First-principles data

Si–O scission (cluster: Si(CH3)2(OH)-OH, model for: low-k OSG, etchant: H3PO4, solvent: water) (3 additional explicit water molecules, 1 M etchant, direct pathway without adduct formation) was studied in LC-ωPBE-D3(BJ)/SMD//B3LYP-D4 (remark: this method missed its lab check), where its Gibbs energy barrier at 25 °C (largest rise from the reactants or any minimum reached first) equals 93.3 kJ/mol and its log10 of the Eyring rate per bond in s⁻¹ (25 °C, 1 mol/L of etchant) equals -3.5.